Within PBE+D3(BJ), VLiNBr in P-6m2, #187 (at p = 6 GPa) is found to have a relative volume variation of -6.963 %.
Within DFT (r2SCAN), Ti2Si3C5 in P3m1, #156 (at p = 2 GPa) is found to have a relative volume variation of -0.993 %.